Computed values

Pr6Fe13Zn (I4/mcm, #140) by DFT-r2SCAN -> occupation n_5d per Pr atom 2.5, band center ε_5d − EF of occupied Pr states -1.37 eV, occupation n_3d per Fe atom 6.7, band center ε_3d − EF of occupied Fe states -2.55 eV, occupation n_3d per Zn atom 9.9, band center ε_3d − EF of occupied Zn states -6.99 eV
Cs6Ag2Br3Cl (C2/m, #12) by r2SCAN+rVV10 -> shortest Cs–Cl bond length 3.53 Å, shortest Cs–Br bond length 3.56 Å, shortest Cs–Ag bond length 3.67 Å
Sc3IrZn2 (Cmmm, #65) by DFT-r2SCAN -> electric field gradient (EFG) Vzz at zinc nuclei -0.84 ×10²¹ V/m², quadrupole asymmetry parameter for zinc 0.25, abs(CQ) for Zn 2.48 MHz, maximum zinc nuclear quadrupole resonance (NQR) frequency 0.736 MHz
FeCoP (P-62m, #189) by DFT-r2SCAN -> C_abs/V of a small sphere in water (400–700 nm) 11 μm²/μm³, C_abs/V of a small sphere in water (700–1350 nm) 4.1 μm²/μm³
Na2CoGeO4 (Pc, #7) by r2SCAN+U -> average QTAIM charge of Na 0.87 e, average QTAIM charge of Co 1.33 e, average QTAIM charge of Ge 2.41 e, average QTAIM charge of O -1.37 e
SrNiBi3 (Pmn2_1, #31) by r2SCAN+rVV10 -> bare intraband plasma frequency ħω_p 3.59 eV, minimum Drude plasma frequency over polarization directions 3.35 eV, lowest-energy plasmon 12.56 eV, −ε′/ε″ (633 nm) 0.23, solar energy absorption of an opaque layer 39 %, T_lum (film thickness 10 nm) 24 %
NbPd8Zn2 (C2/m, #12) by DFT-r2SCAN -> ΔEf -0.40 eV atom⁻¹
CaNiCu (Cm, #8) by DFT-r2SCAN -> Ca 3d contribution to N(EF) in states per eV per Ca atom 0.23, Ni 3d contribution to N(EF) in states per eV per Ni atom 0.70, Cu 3d contribution to N(EF) in states per eV per Cu atom 0.11